{"compound": "Rh_n (n = 3) on an α-cristobalite SiO2(101) slab carrying 4.9 surface Si-CH3 units per nm²", "system": "unreacted with the surface", "method": "r2SCAN+rVV10", "remark": "this method missed its lab check; rests on an intact structure that is metastable against reacting with the surface", "energy of the heaped or upright form less the flat-lying form [eV]": -0.45}
{"compound": "Al-terminated θ-CuAl2(110) / 7 atomic planes of N-terminated rock-salt TaN(111) / Al-terminated θ-CuAl2(110) junction", "system": "stack listed bottom to top, 3:7:3 surface unit cells, maximum strain 2.1%, twist between close-packed rows of successive crystals 17° then 17°", "method": "r2SCAN + Landauer transport", "remark": "this method missed its lab check on sharp joins of pure metals; an idealized interface; may not be converged", "specific resistance [fΩ m²]": 8.35, "mean electron reflection probability [%]": 88.2, "Landauer conductance per area [×10¹⁵ S/m²]": 0.1057}
{"compound": "Si", "system": "selenium–vacancy pair (V_Si–Se_Si), charge 0, spin 1, about C3v symmetry, nucleus: Si with 4 Si at 2.36 Å, 3.96 Å from the atom with the most spin, mean of 3 alike", "method": "r2SCAN on HSE06 geometries", "remark": "the ground state is unsure; the isotropic part lacks core polarization", "isotropic ²⁹Si hyperfine coupling a [MHz]": -11.1, "axial ²⁹Si hyperfine coupling b (A∥ = a + 2b) [MHz]": -1.62}
{"compound": "CHOH adsorbed on Mo(110) precovered with 5.3 Cl per nm²", "system": "1.12 nm² cell", "method": "optB88-vdW//rev-vdW-DF2", "remark": "the same calculation in rev-vdW-DF2 missed its lab check on clean surfaces; an adsorbed state may be short-lived", "change in adsorption energy from the clean surface (positive if weaker) [eV]": 0.42}
{"compound": "the gas-phase dissociative ionization e⁻ + Ti(vinyl)Cl3 → Ti(vinyl)Cl2⁺ + Cl + 2 e⁻", "method": "ωB97M-V//ωB97X-D3(BJ)", "remark": "not checked against measurements", "thermochemical threshold energy at 0 K [eV]": 11.82}
{"compound": "7-layer stack of H-MoTe2 in AbA BcB CaC AbA BcB CaC AbA stacking", "system": "stacking sequence read from the bottom up, capital letters denote anions", "method": "rev-vdW-DF2", "remark": "not checked against measurements", "lattice constant (fixed at the lone layer's) [Å]": 3.523, "interlayer binding energy (per interface) [meV/Å²]": 22.88, "electrostatic potential step (vacuum above minus below) [mV]": -353.2, "out-of-plane 2D polarization (positive upward) [pC/m]": -3.127}
{"compound": "CH2OH* ⟶ HCHO* + H* at the Ni-terminated (100) facet of δ-phase Ni2Si (lattice constants b < a < c)", "method": "RPBE//rev-vdW-DF2", "activation barrier from the adsorbed reactant [eV]": 0.77}
{"compound": "AlN", "system": "phosphorus incorporated on the nitrogen sublattice (P_N)", "method": "DFT-HSE06", "zero phonon line (electron capture at charge +1) [eV]": 4.66, "relaxation energy (electron capture at charge +1) [eV]": 0.73, "mean phonon energy (electron capture at charge +1) [meV]": 73, "lower bound on the Huang Rhys factor (electron capture at charge +1)": 10.1, "classical barrier to nonradiative capture (electron capture at charge +1) [eV]": 5.27, "emission peak if radiative (electron capture at charge +1) [eV]": 3.93}
{"compound": "the aqueous cleavage of the Si-O bond of Si(OH)3-OSiH3 (a cluster model of SiO2) by F⁻ with NH4⁺", "system": "3 further explicit waters, etchant at 1 mol/L, its parts already together, associative path", "method": "PBE0-D3(BJ)/SMD//B3LYP-D4", "remark": "this method missed its lab check", "Gibbs energy of the reactant complex relative to the separated reactants (25 °C) [kJ/mol]": 3.0, "Gibbs energy of the first transition state relative to the separated reactants (Si-F forms, 25 °C) [kJ/mol]": 41.4, "Gibbs energy of the intermediate relative to the separated reactants (adduct, 25 °C) [kJ/mol]": 21.6, "Gibbs energy of the second transition state relative to the separated reactants (Si-O breaks, 25 °C) [kJ/mol]": 60.4, "Gibbs energy of the product complex relative to the separated reactants (25 °C) [kJ/mol]": 19.7}
{"compound": "non-crystalline In-Ga oxide of metal composition In:Ga = 1:2", "system": "O atom (bonded to 2 In and 1 Ga; 3.79 Å from the defect) at interstitial H (charge -1; as H on metal; nearest metals In at 1.8 Å, In at 2.0 Å, Ga at 2.8 Å, In at 3.0 Å and In at 3.6 Å)", "method": "DFT-r2SCAN", "remark": "such values missed their lab check; a learned potential made the glass; usually not the lowest form at this charge; includes a lasting rearrangement of the glass", "quadrupole coupling C_Q of ¹⁷O [MHz]": 5.30, "field-gradient asymmetry η": 0.40}
{"compound": "gaseous SnMe2Et", "system": "name: ethyldimethyltin", "method": "ωB97M-V//ωB97X-D3(BJ)", "Sn 5p share of the extra electron's orbital in the relaxed anion [%]": 53, "Sn 5s share of the extra electron's orbital in the relaxed anion [%]": 22, "C 2p share of the extra electron's orbital in the relaxed anion [%]": 14, "H 1s share of the extra electron's orbital in the relaxed anion [%]": 6, "root-mean-square radius of the extra electron's orbital in the relaxed anion [Å]": 2.1}
{"compound": "isolated slab of 6 cation layers cleaved from bulk brookite TiO2 parallel to (100)", "system": "indexed with a = 9.2 Å, b = 5.4 Å, c = 5.1 Å, coverage of 1 H2O per 28 Å² on each surface", "method": "r2SCAN+rVV10", "remark": "not checked against measurements", "spacing between cation layers 1 and 2 (counted from the surface, mean of both faces) [Å]": 2.310, "spacing between cation layers 2 and 3 (counted from the surface, mean of both faces) [Å]": 2.218, "spacing between cation layers 3 and 4 (counted from the surface, mean of both faces) [Å]": 2.346}
{"compound": "reaction Mo(N(CH3)2)2* → Mo(CH3NCH2)(N(CH3)2)* + H* on hexagonal MoSi2(10-11)", "method": "non-spin-polarized r2SCAN+rVV10//rev-vdW-DF2 in VASP", "remark": "the same calculation in rev-vdW-DF2 missed its lab check; these minima needn't be the lowest", "forward barrier from the local minimum just before the transition state [eV]": 0.484, "reverse barrier from the local minimum just after the transition state [eV]": 0.401}
{"compound": "rutile MgF2", "space_group": "P42/mnm, No. 136", "system": "phosphorus incorporated on the magnesium sublattice (P_Mg)", "method": "DD-RSH-CAM", "distance from the P atom to its nearest neighbour, F (charge -1) [Å]": 2.07, "displacement of the P atom from the lattice site (charge -1) [Å]": 0.04, "distance from the P atom to its nearest neighbour, F (charge -2) [Å]": 1.63, "displacement of the P atom from the lattice site (charge -2) [Å]": 1.29, "distance from the P atom to its nearest neighbour, F (charge -3) [Å]": 1.74, "displacement of the P atom from the lattice site (charge -3) [Å]": 1.38}
{"compound": "an intermediate of the gas-phase ligand exchange TaF5 + AlH3 → TaHF4 + AlH2F", "system": "singlet, with both the old and the new bonds", "method": "ωB97M-V//ωB97X-D3(BJ)", "remark": "not checked against measurements", "enthalpy at 298 K relative to the separated reactants [kJ/mol]": -127.7}
{"compound": "Ti-site Mo in amorphous Ti47N33O20", "system": "average over sites", "method": "RPBE on r2SCAN geometries", "remark": "not checked against measurements; a learned potential made the glass", "substitution energy (against bulk Mo and bulk Ti) [eV]": 2.30}